First-principles data

formula; case; theory; remark; result
amorphous indium gallium zinc oxide with an atomic ratio of In:Ga:Zn = 5:1:3; "In atom (bonded to 6 O; 3.66 Å from the defect) at interstitial H (charge -1; as H on metal; nearest metals In at 1.8 Å, In at 2.1 Å, Zn at 2.3 Å, In at 3.2 Å and In at 3.3 Å)"; r²SCAN; "such values missed their lab check, which had only other elements; a learned potential made the glass; usually not the lowest form at this charge; includes a lasting rearrangement of the glass; the sign means little, as η is near 1"; "¹¹⁵In C_Q 181 MHz; asymmetry parameter of the nuclear quadrupole interaction 0.94"
amorphous indium gallium zinc oxide with an atomic ratio of In:Ga:Zn = 4:1:1; "In atom (bonded to 5 O; 3.84 Å from the defect) at an O vacancy (charge +2; the missing O was bonded to 1 In, 1 Ga and 2 Zn; nearest metals In at 2.3 Å, Zn at 2.4 Å, Zn at 2.5 Å, Ga at 3.1 Å and Zn at 3.2 Å)"; r²SCAN; "such values missed their lab check, which had only other elements; a learned potential made the glass; includes a lasting rearrangement of the glass"; "¹¹⁵In C_Q 86 MHz; asymmetry parameter of the nuclear quadrupole interaction 0.55"
a-In-Ga-O (cation ratio In:Ga = 3:1); "In atom (bonded to 4 O; 2.87 Å from the defect) at an O vacancy (charge 0; the missing O was bonded to 2 In and 1 Ga; nearest metals Ga at 1.6 Å, In at 2.0 Å, In at 2.6 Å, In at 2.9 Å and In at 3.7 Å)"; LAK on r2SCAN geometries; "such values missed their lab check, which had only other elements; a learned potential made the glass"; ¹¹⁵In C_Q -265 MHz
amorphous In-Zn oxide (In:Zn = 1:5); "In atom (bonded to 5 O; 3.43 Å from the defect) at an O vacancy (charge +2; the missing O was bonded to 4 Zn; nearest metals Zn at 1.9 Å, Zn at 2.0 Å, Zn at 2.1 Å, Zn at 2.5 Å and Zn at 2.9 Å)"; LAK on r2SCAN geometries; "such values missed their lab check, which had only other elements; a learned potential made the glass"; ¹¹⁵In C_Q 190 MHz